At the transition-state theory on r2SCAN+rVV10 level, the reaction MoO2Br2 → MoO2Br* + Br* on clean tungsten (110) surface (A = 1.13 nm², P = 10 Pa) (remark: this method missed its lab check on sticking probabilities; a higher saddle may lie on the way; a lower, reacted state exists; the product can fall back, so it assumes a further step that takes 1 s; the saddle may be that of another motion) shows a log10 of the site-normalised net rate (s⁻¹) at 150 °C, parallel reactions not considered of 1.0, a log10 of the site-normalised net rate (s⁻¹) at 250 °C, parallel reactions not considered of 0.8, a log10 of the site-normalised net rate (s⁻¹) at 350 °C, parallel reactions not considered of 0.6 and a log10 of the site-normalised net rate (s⁻¹) at 450 °C, parallel reactions not considered of 0.5.